First-principles data

Q: What does r2SCAN meta-GGA give for TiTa4B6 (space group No. 65)?
A: The plasma frequency ωp is 4.27 eV, the rms electron group velocity at EF is 6.28 ×10⁵ m/s, the figure of merit ρ0λ is 18.0 ×10⁻¹⁶ Ω m², the lowest plasma frequency ωp is 4.07 eV, the maximum Drude plasma frequency is 4.58 eV and the ρλ product along the best axis is 15.6 ×10⁻¹⁶ Ω m².

Task: estimate the r2SCAN+U result for MgMo2O2(PO4)2 (space group No. 2).
Answer: average QTAIM atomic volume of Mg 4.6 Å³, average QTAIM atomic volume of Mo 11.2 Å³, average QTAIM atomic volume of P 2.8 Å³ and average QTAIM atomic volume of O 14.7 Å³

Q: What does r2SCAN meta-GGA give for Ca2ZnGa (space group Amm2)?
A: The hyperbolic window width is 0.00 eV and the avg. Im ε_inter for λ from 800 to 2500 nm is 30.

Task: estimate the r2SCAN meta-GGA result for La5PtZn4 (space group No. 123).
Answer: cell volume per atom 26 Å3/atom

Q: What does r2SCAN meta-GGA give for Ra3SrBi2O9 (space group No. 164)?
A: The strontium electric field gradient (Vzz) is -2.89 ×10²¹ V/m², the EFG asymmetry parameter η at the Sr site is 0.00, the magnitude of the Sr quadrupole coupling constant is 21.3 MHz, the highest nuclear quadrupole resonance frequency of strontium is 3.55 MHz, the bismuth electric field gradient (Vzz) is 14.9 ×10²¹ V/m² and the EFG asymmetry parameter η at the Bi site is 0.00.

Task: estimate the r2SCAN meta-GGA result for Sr2MgAg2 (space group P4/mbm).
Answer: magnitude of the Mg quadrupole coupling constant 3.49 MHz, highest nuclear quadrupole resonance frequency of magnesium 1.05 MHz, silver electric field gradient (Vzz) 6.52 ×10²¹ V/m² and EFG asymmetry parameter η at the Ag site 0.23

Task: estimate the r2SCAN meta-GGA result for HfTaP (space group Pnma).
Answer: elastic shear modulus 110 GPa, E 277 GPa, Poisson's ratio 0.26, density 13 g/cm³, inverse volume compressibility 196 GPa and universal anisotropy index (5G_V/GR + KV/KR − 6) 0.46

Q: What does r2SCAN+rVV10 give for RbKRuCl6 (space group No. 149)?
A: The E_form is -1.4 eV atom⁻¹.